At the r²SCAN level, a Ga atom (bonded to 4 O; 3.59 Å from the defect) at interstitial H (charge -1; as a hydroxyl; nearest metals Zn at 2.4 Å, In at 2.6 Å, In at 3.0 Å, Ga at 3.2 Å and Ga at 3.2 Å) in low-density amorphous structure of InGaZnO4 at 5.24 grams per cubic centimetre (remark: such values missed their lab check; a learned potential made the glass; metals trap two of the electrons, and in HSE06 such forms are almost never as stable as charge +1; includes a lasting rearrangement of the glass) shows a quadrupole coupling C_Q of ⁷¹Ga of 19.6 MHz and a field-gradient asymmetry η of 0.22.